DFT results

Within r²SCAN+rVV10, GaP(110) (F4̄3m) grown on AlSb(110) (F4̄3m) is found to have a work of interfacial separation of 0.86 J/m2, a smallest cross-interface atomic separation of 2.39 Å and an interface dipole (ID) of 0.12 eV. Within r²SCAN with hybrid band edges, the a-Ta₂O₅/GaSb insulator-semiconductor interface (remark: a learned potential made the glass; this method failed its lab check) is found to have an electron tunneling barrier of 1.364 eV and a hole tunneling barrier of 3.799 eV.